compound, space group, case, theory, frequency below which heat is carried in 100 nm grains (50%) [cm-1], frequency below which heat is carried in 100 nm grains (90%) [cm-1]
Fe3 O8 Rh1 Zn2, "R-3m, No. 166", at a temperature of 600 K, r²SCAN+U, 86, 235